DFT results

| Formula | Space group | Method | Result |
|---|---|---|---|
| Zr4V4Ni3Ru | Amm2 | r2SCAN | average volume of zirconium atoms by Bader partitioning 15.0 Å^3; average volume of vanadium atoms by Bader partitioning 13.9 Å^3; average volume of nickel atoms by Bader partitioning 15.8 Å^3; average volume of ruthenium atoms by Bader partitioning 23.1 Å^3 |
| Ba8RhP3Br4 | R-3m | r2SCAN+rVV10 | average volume of barium atoms by Bader partitioning 29.7 Å^3; average volume of rhodium atoms by Bader partitioning 39.7 Å^3; average volume of phosphorus atoms by Bader partitioning 42.3 Å^3; average volume of bromine atoms by Bader partitioning 43.4 Å^3 |